DFT results

Within r2SCAN, the As-F pair (As<sub>Ge</sub>–F<sub>i</sub>) in germanium (Ge) (at the experimental lattice parameters, charge state 0) (remark: such values missed their lab check; one k-point can split like atoms by about 0.3 eV) is found to have an initial-state Ge 2p binding-energy shift from the perfect crystal (one atom 0.3 Å from the defect's centre) of 0.22 eV, an initial-state Ge 2p binding-energy shift from the perfect crystal (mean over 3 atoms 2.5 Å from the defect's centre) of -0.13 eV, an initial-state Ge 2p binding-energy shift from the perfect crystal (mean over 3 atoms 4.0 Å from the defect's centre, the lower in value of 2 sorts there) of -0.10 eV, an initial-state Ge 2p binding-energy shift from the perfect crystal (mean over 3 atoms 4.0 Å from the defect's centre, the higher in value of 2 sorts there) of 0.35 eV, an initial-state Ge 2p binding-energy shift from the perfect crystal (mean over 3 atoms 4.7 Å from the defect's centre, the lower in value of 2 sorts there) of -0.12 eV and an initial-state Ge 2p binding-energy shift from the perfect crystal (one atom 4.7 Å from the defect's centre, the higher in value of 2 sorts there) of 0.07 eV.